First-principles data

Calculations on the first TS of the aqueous Al(OH)2(H2O)-NHAl(OH)2(H2O) + H3PO4 reaction (Al-N bond breaking, cluster model of AlN) (3 further explicit waters, etchant at 1 mol/L, a path on which the metal first binds the new group; at this point: Al-O forms) with ωB97M-V/SMD//B3LYP-D4 yield an Al-O WBO (bond being formed) of 0.17.